Simulation summary

When Cu at the Si position in 3C-SiC in #216 (3C polytype, charge -2, spin 1/2, about C1 symmetry, nucleus: Si with 4 C at 1.83 to 1.91 Å, 3.05 Å from the atom with the most spin) is calculated with r2SCAN on HSE06 geometries, the spin density integrated over the atom's Voronoi cell is 0.007 electrons.
We ran DD-PBE0 on HSE06 geometries on the complex formed by the Li interstitial and Mg at the Hf position in monoclinic HfO₂ in #14 (charge 0, spin 1/2, about C1 symmetry, nucleus: Hf with 7 O at 2.03 to 2.23 Å, 2.18 Å from the atom with the most spin) (remark: this charge is never the stable one) and found that its spin density integrated over the atom's Voronoi cell is -0.011 electrons.
We ran DD-PBE0 on HSE06 geometries on Cr at the Sn position in cassiterite (SnO₂) (charge +2, spin 1, about C2v symmetry, nucleus: Sn with 6 O at 2.02 to 2.21 Å, 4.08 Å from the atom with the most spin, mean of 2 alike) and found that its spin density integrated over the atom's Voronoi cell is -0.006 electrons.
We ran DD-PBE0 on HSE06 geometries on the complex formed by a N-site vacancy and Zn at the Al position in 2H-AlN (charge +1, spin 1/2, about Cs symmetry, nucleus: Al with 4 N at 1.87 to 1.92 Å, 2.99 Å from the atom with the most spin, mean of 2 alike) and found that its spin density integrated over the atom's Voronoi cell is 0.004 electrons.
We ran PBEsol on HSE06 geometries on Co at the La position in A-La₂O₃ (charge +3, spin 5/2, about Cs symmetry, nucleus: La with 7 O at 2.35 to 2.69 Å, 3.97 Å from the atom with the most spin, mean of 2 alike) (remark: a lower, rearranged state exists; not a gapped ground state in this method) and found that its spin density integrated over the atom's Voronoi cell is 0.008 electrons.
We ran HSE06 on Mo at the Al position in α-Al₂O₃ in #167 (charge 0, spin 3/2, about C3 symmetry, nucleus: Mo with 6 O at 2.03 to 2.08 Å, part of the defect and with the most spin) and found that its spin density integrated over the atom's Voronoi cell is 2.380 electrons, its integrated s spin density inside the atomic PAW sphere is 0.009 electrons, its N_d↑ − N_d↓ in the atom's PAW sphere is 2.151 electrons and its f-orbital spin population in the atom's PAW sphere is 0.002 electrons.
We ran r2SCAN on HSE06 geometries on S at the Si position in zincblende Si₀.₅Ge₀.₅ in #216 (an ordered alloy, charge +1, spin 1/2, about Td symmetry, nucleus: Si with 4 Ge at 2.40 to 2.41 Å, 5.97 Å from the atom with the most spin, mean of 12 alike) and found that its spin density integrated over the atom's Voronoi cell is 0.009 electrons.
When Au on Ge's site in diamond-cubic Ge in Fd-3m (at the measured lattice, charge -2, spin 1/2, about Cs symmetry, nucleus: Ge with 3 Ge at 2.43 to 2.46 Å and 1 Au at 2.45 Å, with the most spin) is calculated with HSE06 (remark: sensitive to the k-mesh), the spin density integrated over the atom's Voronoi cell is 0.200 electrons, the integrated s spin density inside the atomic PAW sphere is 0.027 electrons and the site-projected net spin of p character (PAW sphere) is 0.097 electrons.
When the complex formed by Hf at the Zr position and C at the O position in monoclinic ZrO₂ (charge -1, spin 1/2, on the O site with 4 Zr at a mean 2.21 Å, about C1 symmetry, nucleus: Hf with 6 O at 2.08 to 2.25 Å and 1 C at 2.23 Å, part of the defect, 2.23 Å from the atom with the most spin) is calculated with DD-PBE0 on HSE06 geometries (remark: this charge is never the stable one), the spin density integrated over the atom's Voronoi cell is -0.001 electrons.
We ran PBEsol on HSE06 geometries on the Cl interstitial in diamond cubic Si (charge 0, spin 1/2, about C2 symmetry, nucleus: Si with 4 Si at 2.35 to 2.36 Å, 4.46 Å from the atom with the most spin, mean of 2 alike) (remark: the cell is far too small for this state; sensitive to the k-mesh) and found that its spin density integrated over the atom's Voronoi cell is 0.005 electrons.
We ran PBEsol on HSE06 geometries on Ca at the Y position in cubic Y₂O₃ (charge 0, spin 1/2, on the Y site with 6 O at a mean 2.28 Å, about C1 symmetry, nucleus: Y with 6 O at 2.17 to 2.53 Å, 2.53 Å from the atom with the most spin) (remark: a lower, rearranged state exists) and found that its spin density integrated over the atom's Voronoi cell is -0.003 electrons.
When the complex formed by Zn at the Ga position and Fe at the Ga position in beta-Ga₂O₃ in #12 (charge -1, spin 5/2, on the Ga site with 4 O at a mean 1.84 Å and the Ga site with 6 O at a mean 2.00 Å, about C1 symmetry, nucleus: Fe with 6 O at 1.88 to 2.17 Å, part of the defect and with the most spin) is calculated with r2SCAN on HSE06 geometries, the spin density integrated over the atom's Voronoi cell is 4.173 electrons.
We ran HSE06 on the complex formed by P at the Si position and La at the Hf position in zircon-type HfSiO₄ (charge +1, spin 1/2, about C2v symmetry, nucleus: La with 8 O at 2.29 to 2.49 Å, part of the defect, 2.43 Å from the atom with the most spin) and found that its spin density integrated over the atom's Voronoi cell is 0.028 electrons, its integrated s spin density inside the atomic PAW sphere is 0.003 electrons, its site-projected net spin of p character (PAW sphere) is 0.041 electrons and its N_d↑ − N_d↓ in the atom's PAW sphere is -0.013 electrons.
We ran r2SCAN on HSE06 geometries on the complex formed by B at the Si position and Al at the Si position in N2 O1 Si2 in #36 (charge 0, spin 1, about C1 symmetry, nucleus: Si with 1 O at 1.60 Å and 3 N at 1.70 to 1.81 Å, 4.29 Å from the atom with the most spin) and found that its spin density integrated over the atom's Voronoi cell is -0.004 electrons.
We ran HSE06 on Nb at the Si position in β-Si₃N₄ (charge -1, spin 1, about Cs symmetry, nucleus: Si with 4 N at 1.67 to 1.78 Å, 2.84 Å from the atom with the most spin) and found that its spin density integrated over the atom's Voronoi cell is 0.022 electrons, its integrated s spin density inside the atomic PAW sphere is 0.004 electrons, its site-projected net spin of p character (PAW sphere) is 0.002 electrons and its N_d↑ − N_d↓ in the atom's PAW sphere is 0.007 electrons.
We ran PBEsol on HSE06 geometries on Mg on Ga's site next to a vacancy of P in zinc-blende GaP in F-43m (charge +1, spin 1/2, about C3v symmetry, nucleus: Ga with 4 P at 2.36 to 2.39 Å, 3.66 Å from the atom with the most spin, mean of 6 alike) (remark: this charge is never the stable one) and found that its spin density integrated over the atom's Voronoi cell is 0.007 electrons.